We ran r2SCAN+rVV10 on rescaled r2SCAN geometries on interstitial F in VSi2 (P6222) (under 1 bar of F2, if no compound forms) (remark: not checked against measurements) and found that its log10 of the solubility in F atoms per host atom (100 °C) is -22.9, its log10 of the solubility in F atoms per host atom (400 °C) is -14.6 and its log10 of the solubility in F atoms per host atom (800 °C) is -10.8.